With DFT (r2SCAN), we obtain for Hf2CuZn [Fm-3m, no. 225] a reflectance (λ = 450 nm) of 47 %, a reflectance (λ = 550 nm) of 50 %, a reflectance (λ = 633 nm) of 50 % and a reflectance (λ = 650 nm) of 50 %. Calculations on ZrTi2Ga [P2/m, no. 10] with DFT (r2SCAN) yield a reflectance (λ = 450 nm) of 52 %, a reflectance (λ = 550 nm) of 54 %, a reflectance (λ = 633 nm) of 54 % and a reflectance (λ = 650 nm) of 54 %. With DFT (r2SCAN), we obtain for Sc4MgZnGa2 [R-3m] a reflectance (λ = 450 nm) of 55 %, a reflectance (λ = 550 nm) of 54 %, a reflectance (λ = 633 nm) of 56 % and a reflectance (λ = 650 nm) of 56 %. With DFT (r2SCAN), we obtain for RhPd3As2 [Ibam, no. 72] a reflectance (λ = 450 nm) of 47 %, a reflectance (λ = 550 nm) of 48 %, a reflectance (λ = 633 nm) of 52 % and a reflectance (λ = 650 nm) of 52 %. Calculations on Ir3Se8 [R-3, no. 148] with DFT (r2SCAN) yield a reflectance (λ = 450 nm) of 45 %, a reflectance (λ = 550 nm) of 46 %, a reflectance (λ = 633 nm) of 43 % and a reflectance (λ = 650 nm) of 42 %. With DFT (r2SCAN), we obtain for CaY3Si8 [P-4m2, no. 115] a reflectance (λ = 450 nm) of 52 %, a reflectance (λ = 550 nm) of 58 %, a reflectance (λ = 633 nm) of 59 % and a reflectance (λ = 650 nm) of 59 %. With r²SCAN+rVV10, we obtain for rock-salt europium monoselenide [Fm-3m, no. 225] a reflectance (λ = 450 nm) of 18 %, a reflectance (λ = 550 nm) of 16 %, a reflectance (λ = 633 nm) of 15 % and a reflectance (λ = 650 nm) of 15 %. With DFT (r2SCAN), we obtain for Hf2Ni3Zn [P4mm, no. 99] a reflectance (λ = 450 nm) of 48 %, a reflectance (λ = 550 nm) of 47 %, a reflectance (λ = 633 nm) of 46 % and a reflectance (λ = 650 nm) of 46 %. With DFT (r2SCAN), we obtain for Nd2Ni2In [P4/mbm, no. 127] a reflectance (λ = 450 nm) of 55 %, a reflectance (λ = 550 nm) of 58 %, a reflectance (λ = 633 nm) of 56 % and a reflectance (λ = 650 nm) of 57 %. Calculations on Pd4SnSb3 [Imm2, no. 44] with DFT (r2SCAN) yield a reflectance (λ = 450 nm) of 55 %, a reflectance (λ = 550 nm) of 69 %, a reflectance (λ = 633 nm) of 71 % and a reflectance (λ = 650 nm) of 70 %. Calculations on MgCu2Si2 [I4/mmm, no. 139] with DFT (r2SCAN) yield a reflectance (λ = 450 nm) of 41 %, a reflectance (λ = 550 nm) of 50 %, a reflectance (λ = 633 nm) of 40 % and a reflectance (λ = 650 nm) of 38 %. Calculations on ZrTaAlC [P-6m2, no. 187] with DFT (r2SCAN) yield a reflectance (λ = 450 nm) of 46 %, a reflectance (λ = 550 nm) of 46 %, a reflectance (λ = 633 nm) of 45 % and a reflectance (λ = 650 nm) of 46 %. With DFT (r2SCAN), we obtain for Ca3Mg2Al9 [Immm, no. 71] a reflectance (λ = 450 nm) of 69 %, a reflectance (λ = 550 nm) of 66 %, a reflectance (λ = 633 nm) of 62 % and a reflectance (λ = 650 nm) of 62 %. Calculations on MgAg4Sn [Cmmm, no. 65] with DFT (r2SCAN) yield a reflectance (λ = 450 nm) of 67 %, a reflectance (λ = 550 nm) of 67 %, a reflectance (λ = 633 nm) of 67 % and a reflectance (λ = 650 nm) of 68 %. With DFT (r2SCAN), we obtain for Y6Cu5Ga [Cmmm, no. 65] a reflectance (λ = 450 nm) of 36 %, a reflectance (λ = 550 nm) of 41 %, a reflectance (λ = 633 nm) of 45 % and a reflectance (λ = 650 nm) of 46 %. Calculations on Y3Cu4In7 [C2/m, no. 12] with DFT (r2SCAN) yield a reflectance (λ = 450 nm) of 51 %, a reflectance (λ = 550 nm) of 54 %, a reflectance (λ = 633 nm) of 59 % and a reflectance (λ = 650 nm) of 60 %. Calculations on Sc3Rh2Si4 [C2/m, no. 12] with DFT (r2SCAN) yield a reflectance (λ = 450 nm) of 48 %, a reflectance (λ = 550 nm) of 49 %, a reflectance (λ = 633 nm) of 51 % and a reflectance (λ = 650 nm) of 51 %. With DFT (r2SCAN), we obtain for AuInGa2 [R3m, no. 160] a reflectance (λ = 450 nm) of 74 %, a reflectance (λ = 550 nm) of 78 %, a reflectance (λ = 633 nm) of 81 % and a reflectance (λ = 650 nm) of 81 %. With DFT (r2SCAN), we obtain for RhAgZn4 [C2/m, no. 12] a reflectance (λ = 450 nm) of 51 %, a reflectance (λ = 550 nm) of 56 %, a reflectance (λ = 633 nm) of 60 % and a reflectance (λ = 650 nm) of 62 %. Calculations on MnAgZn4 [P4/mmm, no. 123] with DFT (r2SCAN) yield a reflectance (λ = 450 nm) of 67 %, a reflectance (λ = 550 nm) of 60 %, a reflectance (λ = 633 nm) of 64 % and a reflectance (λ = 650 nm) of 64 %. With DFT (r2SCAN), we obtain for Sc3Ni2Ga3 [P-62m, no. 189] a reflectance (λ = 450 nm) of 50 %, a reflectance (λ = 550 nm) of 51 %, a reflectance (λ = 633 nm) of 58 % and a reflectance (λ = 650 nm) of 60 %. With DFT (r2SCAN), we obtain for RuIrZn6 [Pmm2] a reflectance (λ = 450 nm) of 51 %, a reflectance (λ = 550 nm) of 57 %, a reflectance (λ = 633 nm) of 58 % and a reflectance (λ = 650 nm) of 58 %. Calculations on HfAgZn2 [Cmcm, no. 63] with DFT (r2SCAN) yield a reflectance (λ = 450 nm) of 54 %, a reflectance (λ = 550 nm) of 55 %, a reflectance (λ = 633 nm) of 53 % and a reflectance (λ = 650 nm) of 53 %. Calculations on Hf2AlGe3 [Amm2, no. 38] with DFT (r2SCAN) yield a reflectance (λ = 450 nm) of 52 %, a reflectance (λ = 550 nm) of 53 %, a reflectance (λ = 633 nm) of 50 % and a reflectance (λ = 650 nm) of 50 %. Calculations on RhAgZn6 [Pmm2, no. 25] with DFT (r2SCAN) yield a reflectance (λ = 450 nm) of 51 %, a reflectance (λ = 550 nm) of 56 %, a reflectance (λ = 633 nm) of 62 % and a reflectance (λ = 650 nm) of 63 %. With DFT (r2SCAN), we obtain for ZrPd6Pt2 [P42/mnm, no. 136] a reflectance (λ = 450 nm) of 55 %, a reflectance (λ = 550 nm) of 57 %, a reflectance (λ = 633 nm) of 59 % and a reflectance (λ = 650 nm) of 60 %. With DFT (r2SCAN), we obtain for Mg8Au2Ga3 [Cmmm, no. 65] a reflectance (λ = 450 nm) of 65 %, a reflectance (λ = 550 nm) of 73 %, a reflectance (λ = 633 nm) of 77 % and a reflectance (λ = 650 nm) of 77 %. With DFT (r2SCAN), we obtain for ZrSiP2 [Pm, no. 6] a reflectance (λ = 450 nm) of 51 %, a reflectance (λ = 550 nm) of 48 %, a reflectance (λ = 633 nm) of 45 % and a reflectance (λ = 650 nm) of 46 %. With DFT (r2SCAN), we obtain for NbMoCo6 [P-6m2, no. 187] a reflectance (λ = 450 nm) of 68 %, a reflectance (λ = 550 nm) of 67 %, a reflectance (λ = 633 nm) of 65 % and a reflectance (λ = 650 nm) of 65 %. Calculations on Ca2MgPt4Si3 [P-4m2, no. 115] with DFT (r2SCAN) yield a reflectance (λ = 450 nm) of 46 %, a reflectance (λ = 550 nm) of 55 %, a reflectance (λ = 633 nm) of 61 % and a reflectance (λ = 650 nm) of 62 %. Calculations on AuGe5Se4 [I4/mmm] with DFT (r2SCAN) yield a reflectance (λ = 450 nm) of 68 %, a reflectance (λ = 550 nm) of 73 %, a reflectance (λ = 633 nm) of 70 % and a reflectance (λ = 650 nm) of 69 %. With DFT (r2SCAN), we obtain for Y5Rh2Au2 [Cmce] a reflectance (λ = 450 nm) of 51 %, a reflectance (λ = 550 nm) of 53 %, a reflectance (λ = 633 nm) of 56 % and a reflectance (λ = 650 nm) of 57 %.